Computed values

TlTmSe2 [R-3m] by r²SCAN+rVV10 => elastic modulus c11 87.7 GPa, elastic modulus c12 23.9 GPa, elastic modulus c13 31.5 GPa, elastic modulus c33 84.6 GPa, elastic modulus c44 31.4 GPa, elastic modulus c14 12.6 GPa
Y3TaO7 [P-1] by r2SCAN => elastic modulus c11 300 GPa, elastic modulus c12 113 GPa, elastic modulus c13 120 GPa, elastic modulus c22 256 GPa, elastic modulus c23 96.8 GPa, elastic modulus c33 306 GPa